Computed values

| crystal | symmetry | case | method | remark | net magnetic moment μ [Bohr magnetons per atom] |
|---|---|---|---|---|---|
| CoPt2 | I41/amd | (001) surface, 5.7 Å film | HSE06 | - | 1.0 |
| MgTb | Pm-3m | - | LDA (VWN) | - | 3.0 |
| TiTaFeCo(110) | F$\bar{4}$3m | film thickness 4.2 Å | r2SCAN+rVV10 | doubtful | 0.1 |
| NbV$_2$Ga$_2$ | - | (001) thin film, ~10 Å thick ({110} of the parent tetragonal lattice), outermost V replaced by Ti | PBEsol | doubtful | 0.1 |